First-principles data

Crystal & Case & Functional & Remark & Harmonic vibrational wavenumber ν̃ [cm⁻¹] \\
\hline
α-cristobalite SiO$_{2}$(101) surface with 4.9 single silanol groups per nm² & band of the torsion of OH bonded to Si (mixed with the Si-O stretch of OH bonded to Hf and Si; bend of OH bonded to Hf; one mode per cell) at the reacting site before the step O-HfCl2(OH)* + H2O → O-HfCl(OH)2* + HCl (earlier: HfCl4 binds at O-H and loses Cl as HCl, then H2O replaces the grafted group's Cl with OH, releasing HCl), 1.6 nm² cell & r2SCAN+rVV10 & such values missed their lab check in r2SCAN+rVV10 & 814 \\